Calculated properties

Q: What does DFT-PBEsol give for a neutral missing magnesium atom (next to 6 Mg, 4 Sc and 2 Zr) in Mg3ScZr2 (space group C2/m) (36-atom simulation cell, with respect to the elemental phases)?
A: The defect formation energy is 1.62 eV.